SrAlSi (11-20) (P-6m2, no. 187), 8.5-Å-thick slab by DFT (r2SCAN) → E_vac − EF 3.7 eV
ZrTiSe4 (P2/m, no. 10), freestanding sheet, 2 monolayers by LDA (VWN) (remark: doubtful) → density of states within about 0.2 eV of the Fermi energy 0.182 states/eV per atom
zinc-blende GaN (110), 6.4-Å-thick slab by PW91 (remark: doubtful: it includes the strain energy of another functional's geometry) → surface formation energy 1.8 J/m2
In3GaAl2N6 (Cm), neutral Ga-on-In antisite (site 1 of 3), 36-atom cell, from the pure elements by DFT (PBE) → E_form -1.1 eV